With the RPA on the bulk modulus (on r2SCAN's orbitals), we obtain for Ba2GeTe2Se2 (space group P21/m) a bulk modulus by the RPA of 29.4 GPa.

With r2SCAN, we obtain for a K2LiGaF6(111) slab (space group Fm-3m) a surface energy of 0.47 J/m2.

Calculations on Cr2O(PO4) (space group C2/c) with HSE06 yield a largest atomic moment of 3.07 μB, a magnetisation of 0.00 T and a lead of parallel spins over the best other order of -107 meV per magnetic atom.

With r2SCAN, we obtain for La3V2N6 (space group I4/mmm) a shear modulus of 87 GPa and a Young's modulus of 223 GPa.

Calculations on Y4Ni3Pb4 (space group R3) with r2SCAN yield a formation energy of -0.31 eV/atom.

With PBEsol, we obtain for a TiSnSb(010) slab (space group Fddd) a work function of 4.05 eV.

Calculations on a CsAsCl4(11-1) slab (space group P21) with r2SCAN yield a surface energy of 0.08 J/m2.

With r2SCAN, we obtain for a CeCuIn(21-31) slab (space group P-62m) a surface energy of 1.12 J/m2.